Computed values

With GGA-PBEsol, we obtain for the band of the symmetric N-C stretch of CH3 bonded to N (mixed with the rock of CH3 bonded to N; 4 modes per cell) at the reacting site after the step Hf(NMe2)4 → Hf(NMe2)3* + NMe2* on bare Ru(0001) (1.0 nm² cell) (remark: the product may have lower forms) a mean length of the stretching bonds of 1.454 Å.
With rev-vdW-DF2, we obtain for the band of the Ge-H stretch of GeH bonded to B, Ge and two Si (one mode per cell) at the reacting site after the step BH3(g) → BH2* + H* (at the two atoms of one dimer (bare Ge and bare Ge)) on clean Si(001)-2×1 (2.4 nm² cell) (remark: the product may have lower forms) a mean length of the stretching bonds of 1.566 Å.
With GGA-PBEsol, we obtain for the band of the N-H stretch of weakly hydrogen-bonded NH bonded to two Si (one mode per cell) at the reacting site before the step N-H* + SiMe2(NMe2)2 → N-SiMe(NMe2)2* + CH4 on β-Si3N4(0001) covered with NH2 (6.0 nm⁻²) and NH (6.0 nm⁻²) (1.5 nm² cell) a mean length of the stretching bonds of 1.040 Å.
Calculations on the band of the Si-O stretch of OH bonded to Si (mixed with the motion of the slab's own bonds; the higher in wavenumber of 2 such; one mode per cell) at the reacting site before the step O-H* + SiH2I2 → O-SiH2I* + HI on SiO2 (amorphous, surface OH: 4.1 nm⁻²) (1.5 nm² cell) with GGA-PBEsol (remark: one small patch, and a learned potential made the glass) yield a mean length of the stretching bonds of 1.629 Å.